First-principles data

PBEsol ΔSCF on r2SCAN+rVV10 geometries gives a Cl atom (in Cl3Ti; bonded to Ti, and to Mg of the surface) of the adsorbed product of the step TiCl4 → TiCl3* + Cl* on bare MgO(100) (coverage 0.71 per nm²) (remark: not checked against measurements; the product may have lower forms) a core-level Cl 2p3/2 binding-energy shift (relative to Cl bonded to Ti in gaseous TiCl4) of -3.46 eV. PBEsol gives a single Pt self-adatom on Pt(111) under 3% biaxial tension (remark: not checked against measurements) a hopping diffusion barrier in the easiest direction of 0.428 eV. r²SCAN predicts that a Ge3≡Ge• dangling bond near the SiO2/Ge(001) interface (1.1 Å into the Ge from interface 2, total charge +1, reaction: Ge-H + H on an anion → bare Ge + H2) (remark: one path at one site in one model; r2SCAN's zero-point terms may not suit the hybrids; not checked against measurements) has an energy of the transition state relative to the neutral dangling bond alone, H2 in the gas and a hole at the valence edge of Ge of 0.70 eV. PBEsol ΔSCF on r2SCAN+rVV10 geometries gives a C atom (in C8H19N2Ta; bonded to 2 H, N and C; C-N 1.47 Å, C-C 1.52 Å) of the adsorbed product of the step O-H* + O-Ta(NtBu)(NEt2)2* → (O)2Ta(NtBu)(NEt2)* + HNEt2 (earlier: Ta(NtBu)(NEt2)3 binds at O-H and loses NEt2 as HNEt2) on amorphous Ta2O5 with 4.7 OH groups/nm² (coverage 0.79 per nm²) (remark: not checked against measurements; one small patch, and a learned potential made the glass; the surface is metastable, as it has a lower form; the product may have lower forms) a core-level C 1s binding-energy shift (relative to C bonded to 2 H, N and C in gaseous Ta(NtBu)(NEt2)3, a mean over 6 such atoms) of -0.81 eV. HSE06-D3//r2SCAN+rVV10 predicts that HNMe2 adsorbed on α-cristobalite SiO2(101) with 4.9 Cl per nm² (coverage 0.61 per nm², intact) (remark: not checked against measurements) has an adsorption energy (negative if bound) of -0.34 eV. RPBE//rev-vdW-DF2 gives dissociation of adsorbed SiH3Cl into SiH2Cl* and H* on Si-terminated NiSi2(111) bearing 1.7 PF3 per nm² (1.15 nm² cell) an energy of the transition state relative to the gas-phase reactant of 0.92 eV and an energy of the transition state less that on the clean surface, both relative to the gas of 0.15 eV. PW6B95-D3(BJ)//ωB97X-D3(BJ) predicts that the gas-phase reaction Ta(OH)2I3 + H2O → Ta(OH)3I2 + HI (remark: the same calculation in ωB97M-V missed its lab check on activation energies) has a transition-state enthalpy at 298 K (relative to the separated reactants, singlet path, step 2 of 2) of -12.8 kJ/mol. r²SCAN gives the 28 Zn atoms in In-Ga-Zn oxide (amorphous, 2:1:2 metal atomic ratio) (defect-free, quenched sample 7) (remark: such values missed their lab check; a learned potential made the glass) a mean size of the quadrupole coupling C_Q of ⁶⁷Zn (over all) of 18.7 MHz, a mean size of the quadrupole coupling C_Q of ⁶⁷Zn (over the 23 bonded to 4 O) of 19.6 MHz and a mean size of the quadrupole coupling C_Q of ⁶⁷Zn (over the 5 bonded to 5 O) of 14.3 MHz. HSE06 gives an O vacancy with added F near the interface of SiO2 on Si0.75Ge0.25(001) strained to Si (0.3 Å into the Si0.75Ge0.25 from interface 1) (remark: one site in one model) a net spin moment (charge state -1) of 0.00 μB, a length of the F atom's shortest bond, to Si (charge state -1) of 1.629 Å and an intrinsic atomic orbital (IAO) charge of the F atom (charge state -1) of -0.55 e. PBEsol + Kubo-Greenwood predicts that vacancies created by randomly removing Si atoms in orthorhombic scandium monosilicide [Cmcm, #63] (6.2 per 100 lattice sites, or 12% of the Si sites, begun with parallel moments, atoms at rest, averaged over directions, two spin channels in parallel) (remark: spin mixing could raise it; from only two cells; relaxed without spin) has a residual resistivity of 119 μΩ cm and a residual resistivity per defect concentration of 19 μΩ cm per % of sites. r2SCAN on r2SCAN+rVV10 geometries gives the adsorbed product of the step ZnEt2 → ZnEt* + Et* on pristine TiN(100) (coverage 0.86 per nm²) (remark: the product may have lower forms) a work function with the adsorbate of 3.41 eV. PBEsol at r2SCAN's lattice gives the complex formed by a nitrogen dopant on an oxygen site and a fluorine dopant on an oxygen site in anatase (titania) (charge 0, Cs symmetry, atom: the defect's N, with 3 Ti as neighbours) a single-atom (Einstein) wavenumber (stiffest axis, with all other atoms held) of 739 cm-1.